First-principles data

According to r²SCAN+SOC, the (10-10) surface of Ti3TaNb2Ru6 (P-3m1) (11.4 Å film) has a calculated VBM–CBM gap of 0.00 eV. According to SCAN+rVV10, MgSc6Sn (P-6m2) has a calculated VBM–CBM gap of 0.00 eV. According to hybrid DFT (HSE06), the (110) RhCo4Ga5 surface (P4/mmm) (8.2 Å film) has a calculated VBM–CBM gap of 0.00 eV. At the vdW-DF2 level, the (101) Li4SSe surface (P4/mmm) (10.0 Å film) shows a calculated VBM–CBM gap of 2.94 eV. According to HSE12, CaAu4Cd2 (I4/mmm) has a calculated VBM–CBM gap of 0.00 eV. According to hybrid DFT (HSE06), the (001) surface of θ-CuGa2 (P4/mmm) (17.3 Å film) has a calculated VBM–CBM gap of 0.00 eV. According to DFT (LDA), the (10-11) ScCr6Ge6 surface (P6/mmm) (7.6 Å film) (remark: doubtful) has a calculated VBM–CBM gap of 0.00 eV. At the HSEsol level, the (100) CaPdCd surface (Pnma) (10.8 Å film) shows a calculated VBM–CBM gap of 0.00 eV. At the DFT (r2SCAN) level, a (110) surface slab of Y3ZnGa2 (about 10 Å thick) shows a calculated VBM–CBM gap of 0.00 eV. At the HSEsol level, an ultrathin sheet of GaAlSe3 (C2/m) (1 layer) shows a calculated VBM–CBM gap of 2.64 eV. At the EV93 level, Li2PbGeS3Se (Cm) shows a calculated VBM–CBM gap of 2.39 eV. At the WC level, LaYPt2 (Amm2) shows a calculated VBM–CBM gap of 0.00 eV. At the HISS level, the (100) In4AlPAs4 surface (I-4m2) (8.4 Å film) shows a calculated VBM–CBM gap of 1.97 eV. According to r²SCAN+SOC, Ta2W6NbMo (Amm2) has a calculated VBM–CBM gap of 0.00 eV. According to MS1, clinopyroxene NaFeGe2O6 (remark: not the ground state) has a calculated VBM–CBM gap of 1.78 eV. According to r²SCAN+D3(BJ), PtNiS4 (P-1) has a calculated VBM–CBM gap of 0.00 eV.